Computed values

r2SCAN with HSE06's shift gives amorphous Si45Y29Al17B9 oxide (remark: a learned potential made the glass) a computed Eg (Tauc) of 6.52 eV and a refractive index at 633 nm of 1.676.
r2SCAN predicts that a-Al2O3-SiO2-Y2O3 (39.7 mol% Al2O3 and 7.4 mol% Y2O3, balance SiO2) (remark: a learned potential made the glass) has a ΔEf of -3.105 eV per atom.